Simulation summary

Q: What does RPBE-D3//r2SCAN+rVV10 give for N(ads) on bare p(2×2) Si(100) with buckled Si–Si dimers (at an adsorbate coverage of 0.85 per square nanometre) (remark: the same calculation in r2SCAN+rVV10 missed its lab check)?
A: The binding energy to the surface (negative if bound) is -5.12 eV and the adsorption energy relative to ½ N<sub>2</sub> is -0.06 eV.

Q: What does HSE06-D3//r2SCAN+rVV10 give for NbCl<sub>5</sub> on hydroxylated α-Al<sub>2</sub>O<sub>3</sub>(0001) with 15.3 bridging OH per nm² (undissociated, 0.73 molecules/nm²) (remark: not checked against measurements; a bond of the surface opens)?
A: The binding energy to the surface (negative if bound) is -1.48 eV.

Task: estimate the RPBE//rev-vdW-DF2 result for HCHO/Ru(0001) (remark: the same calculation in rev-vdW-DF2 missed its lab check).
Answer: ΔE<sub>ads</sub> (negative for stable adsorption) -0.59 eV and E<sub>form</sub> (ref. CH<sub>4</sub>(g), H<sub>2</sub>O(g), H<sub>2</sub>(g)) 1.78 eV

Q: What does ωB97M-V//r2SCAN+rVV10 give for EtOH adsorbed on chlorinated rutile TiO2(110), with 2.6 terminal Cl and 2.6 bridging Cl per nm² (undissociated, 0.87 molecules/nm²) (remark: not checked against measurements; depends on the slab's thickness)?
A: The binding energy to the surface (negative if bound) is -1.66 eV.

Task: estimate the optB88-vdW//rev-vdW-DF2 result for CO on a C54 TiSi<sub>2</sub>(131) surface terminated by both Si and Ti atoms (indexed with a < b < c) (remark: the same calculation in rev-vdW-DF2 missed its lab check).
Answer: ΔE<sub>ads</sub> (negative for stable adsorption) -1.81 eV and E<sub>form</sub> (ref. CH<sub>4</sub>(g), H<sub>2</sub>O(g), H<sub>2</sub>(g)) 0.82 eV

Q: What does ωB97M-V//r2SCAN+rVV10 give for tricarbonyl(2,3-dimethylbutadiene)ruthenium adsorbed on amorphous Si3N4 with 4.3 NH2 and 4.3 NH per nm² (undissociated, 0.86 molecules/nm²) (remark: not checked against measurements; one small patch, and a learned potential made the glass; the surface is metastable, as it has a lower form)?
A: The binding energy to the surface (negative if bound) is -0.78 eV.

Task: estimate the r2SCAN+rVV10//rev-vdW-DF2 result for O2 adsorbed on Ir(111) precovered with 2.9 CH2CHCH2 per nm² (1.03 nm² cell) (remark: the same calculation in rev-vdW-DF2 missed its lab check on clean surfaces).
Answer: ΔE<sub>ads</sub> (negative for stable adsorption) -1.82 eV and E<sub>ads</sub> − E<sub>ads</sub>(clean surface), positive if weaker -0.27 eV

Q: What does ωB97M-V//r2SCAN+rVV10 give for SiH3(NMe2) adsorbed on Si0.5Ge0.5(100)-(2×1), with one H on each dimer atom (undissociated, 0.82 molecules/nm²) (remark: not checked against measurements; one random arrangement of the alloy)?
A: The binding energy to the surface (negative if bound) is -0.47 eV.

Task: estimate the r2SCAN+rVV10 result for N2O adsorbed on α-quartz SiO2(0001) with 9.7 geminal silanols per nm² (coverage 0.70 per nm², intact) (remark: this method missed its lab check).
Answer: binding energy to the surface (negative if bound) -0.25 eV

Task: estimate the rev-vdW-DF2 result for hexafluoroacetylacetone (enol) adsorbed on θ-TaN(0001), with a full layer of NH in the places of the next N (undissociated, 1.12 molecules/nm²) (remark: not checked against measurements; an idealized termination).
Answer: binding energy to the surface (negative if bound) -0.71 eV

Task: estimate the optB88-vdW//rev-vdW-DF2 result for cyclo[CH(SiH3)CHCHCHCH] adsorbed on Si-terminated TiSi(210) (axes b < c < a) (remark: the same calculation in rev-vdW-DF2 missed its lab check).
Answer: ΔE<sub>ads</sub> (negative for stable adsorption) -1.63 eV and E<sub>form</sub> (ref. SiH<sub>4</sub>(g), CH<sub>4</sub>(g), H<sub>2</sub>(g)) 4.34 eV

Task: estimate the r2SCAN+rVV10//rev-vdW-DF2 result for CpH adsorbed on Si-terminated CoSi2(111) (remark: the same calculation in rev-vdW-DF2 missed its lab check).
Answer: ΔE<sub>ads</sub> (negative for stable adsorption) -1.39 eV and formation energy referenced to gas-phase CH<sub>4</sub> and H<sub>2</sub> 5.37 eV

Q: What does optB88-vdW//rev-vdW-DF2 give for CH<sub>3</sub> on C/Mo(321) at an C precoverage of 5.4 atoms/nm² (simulation cell of 1.11 nm² in the surface plane) (remark: the same calculation in rev-vdW-DF2 missed its lab check on clean surfaces; the surface itself rearranges; the layer rearranges into a lower form than its reference)?
A: The ΔE<sub>ads</sub> (negative for stable adsorption) is -3.02 eV and the E<sub>ads</sub> − E<sub>ads</sub>(clean surface), positive if weaker is -0.27 eV.

Task: estimate the rev-vdW-DF2 result for Br_ad on the Si-terminated (112) facet of tetragonal WSi<sub>2</sub> (remark: this method missed its lab check).
Answer: ΔE<sub>ads</sub> (negative for stable adsorption) -3.29 eV and formation energy referenced to gas-phase HBr and H<sub>2</sub> -1.60 eV

Q: What does ωB97M-V//r2SCAN+rVV10 give for hexafluoroacetylacetone (enol) adsorbed on bare amorphous InGaZnO4 (undissociated, 0.86 molecules/nm²) (remark: not checked against measurements; one small patch, and a learned potential made the glass; at best metastable, as a reacted form is lower in r2SCAN+rVV10; a bond of the surface opens)?
A: The binding energy to the surface (negative if bound) is -2.32 eV.

Task: estimate the ωB97M-V//r2SCAN+rVV10 result for SiMe3(NMe2) adsorbed on fluorinated monoclinic ZrO2(-111), with 18.0 F per nm² (undissociated, 0.75 molecules/nm²) (remark: not checked against measurements; the surface is metastable, as it has a lower form; a bond of the surface opens).
Answer: binding energy to the surface (negative if bound) -0.92 eV

Task: estimate the RPBE//rev-vdW-DF2 result for cyclo[CH(SiI<sub>3</sub>)CHCHCHCH] adsorbed on MoSi<sub>2</sub>(112), tetragonal polymorph, Si-terminated (remark: the same calculation in rev-vdW-DF2 missed its lab check).
Answer: ΔE<sub>ads</sub> (negative for stable adsorption) -0.56 eV and formation energy with HI(g), SiH<sub>4</sub>(g), CH<sub>4</sub>(g) and H<sub>2</sub>(g) as reference species 4.32 eV

Task: estimate the vdW-DF2 result for HF adsorbed on bare Cu(111) (coverage 1.14 per nm², intact) (remark: the same calculation in r2SCAN+rVV10 missed its lab check).
Answer: binding energy to the surface (negative if bound) -0.14 eV

Task: estimate the r2SCAN+rVV10 result for EtNH2 adsorbed on bare Rh(111) (undissociated, 1.01 molecules/nm²) (remark: this method missed its lab check).
Answer: binding energy to the surface (negative if bound) -1.58 eV

Q: What does RPBE-D3//r2SCAN+rVV10 give for octafluorocyclobutane adsorbed on a free monolayer of h-BN (coverage 0.74 per nm², intact) (remark: not checked against measurements)?
A: The binding energy to the surface (negative if bound) is -0.19 eV.

Task: estimate the r2SCAN+rVV10 result for GaMe3 adsorbed on fluorinated bixbyite Y2O3(111), with 3.1 bridging F per nm² (coverage 0.52 per nm², intact) (remark: not checked against measurements).
Answer: binding energy to the surface (negative if bound) -1.87 eV

Task: estimate the RPA@PBEsol//r2SCAN+rVV10 result for Mo(CO)6 adsorbate on monoclinic HfO2(001) bearing 7.6 bridging F per nm² from fluorination (non-dissociative adsorption, θ = 0.95 nm⁻²) (remark: not checked against measurements; one of several forms of this termination; the surface is metastable, as it has a lower form).
Answer: binding energy to the surface (negative if bound) -0.82 eV

Q: What does RPBE-D3//r2SCAN+rVV10 give for TiCl<sub>4</sub> on F/H-terminated GaN(10-10) (one F atop every surface Ga, one H atop every surface N) (undissociated, 1.01 molecules/nm²) (remark: not checked against measurements; at best metastable, as a reacted form is lower in r2SCAN+rVV10)?
A: The binding energy to the surface (negative if bound) is -0.76 eV.

Q: What does rev-vdW-DF2 give for Si<sub>2</sub>Cl<sub>6</sub> on TiN(111) capped by 1 ML O in the N lattice sites of the next layer (undissociated, 1.08 molecules/nm²) (remark: not checked against measurements; an idealized termination)?
A: The binding energy to the surface (negative if bound) is -0.47 eV.